Formula, Symmetry, System, Method, Remark, Energy of substitution [eV]
In2S2Te, I4_1md, "point defect O_S, 1-in-12 replacement", HSE06, -, -1.0
PdZn7, Fm-3m, "Co substituting for Pd, 1 in 4", r2SCAN, doubtful, 1.3
Sr6ZnIn, C2/m, "Hf substituting for Sr (12-fold site), 1 in 24", HSE06, -, 3.2
Sr2TiAlO6, Fm-3m, "point defect Y_Sr, 1-in-8 replacement", SevenNet-0 (machine-learned potential), -, -2.9